r2SCAN run on La2LuScO6 in P-6m2, (11-20) surface, 7.5 Å film finished: computed direct band gap = 3.402 eV